DFT results

TaWSe₂S₂ (space group P-6m2, hexagonal) | PBEsol with the coupling to phonons | Sommerfeld coefficient γ: 12.49 mJ/(mol K²)
Na₂Ca₂Br₃Cl₃ (space group P1, triclinic) | r²SCAN | computed least direct gap: 5.56 eV
LaPb₂Bi (space group P4/mmm, tetragonal) | a learned potential, which relaxed it where DFT didn't | volume, as a learned potential alone relaxes it: 29.55 Å³ per atom | formation energy, as a learned potential alone relaxes it: -0.577 eV per atom | energy above rivals, as a learned potential alone relaxes it: 32 meV per atom
CsAu₂Zn (space group R-3m, rhombohedral), wavelength: 633, thickness: 10 | r2SCAN+rVV10 | yellowness b*: 5 | chroma C*: 5 | share of sunlight that a flat surface absorbs: 39 % | transmittance of daylight through a film 10 nm thick: 63 % | width of the hyperbolic range of photon energy: 0.95 eV | contrast of the reflectance between polarisations at 633 nm: 63 points
CaScFeH₆ (space group F-43m, cubic) | r²SCAN | highest vibration at Γ, without the longitudinal shift: 1597 cm⁻¹ | lowest optical vibration: 165 cm⁻¹ | frequency of H in step with its own copies: 1122 cm⁻¹
Pb₂InSbO₆ (space group R3, rhombohedral) | DD-r2SCANH with spin-orbit coupling | excess of the least direct gap over the band gap by DD-r2SCANH: 0.83 eV
Ag3PbSeI3 (space group R3m) | r²SCAN | volume: 33 Å³/atom
PdZrCl₆ (space group C2/m, monoclinic) | r2SCAN+rVV10 | net magnetic moment: 0.0 μB/atom